Formula  System  Functional  Remark  Result
GaP (F-43m) with S on 1.56% of the P sites (3.9×10²⁰ cm⁻³)  periodic array of neutral dopants, at the undoped r2SCAN lattice  r2SCAN meta-GGA  not checked against measurements  spin–orbit coupling (SOC) contribution to the Fermi level position above the conduction band bottom for rigid-band filling of the pure host to the same electron density 0.000 eV
vanadium-doped SiGe (F-43m) with a dopant concentration of 7.3×10²⁰ atoms/cm³ (3.12% of the germanium replaced)  ordered alloy, periodic array of neutral dopants, at the undoped r2SCAN lattice  r2SCAN meta-GGA  not checked against measurements  change in the hole Fermi energy due to spin-orbit coupling (measured down from the valence band edge, rigid-band undoped host, same hole count) 0.055 eV